AM05 gives the (110) surface of Rb2Cd2SSe2 [C2/m] (4.1 Å film) a calculated minimum direct energy gap of 2.397 eV.
r2SCAN+SOC gives the (100) tetragonal La$_{2}$Rh$_{2}$Pd surface [P4/mbm] (3.7-Å-thick slab) a mean density of states in a window of roughly ±0.2 eV centred on E$_{F}$ of 0.509 states/eV per atom.
r²SCAN predicts that the (110) tetragonal ordered Sn$_{0.25}$Ge$_{0.75}$ surface [I$\bar{4}$2d] (d$_{slab}$ = 4.2 Å, hydrogen termination) has an electron affinity χ of 3.08 eV.
HSE06 gives the (010) orthorhombic BaPd$_{2}$Ga surface [Pmmn] (13.9-Å-thick slab) a work function φ of 3.33 eV.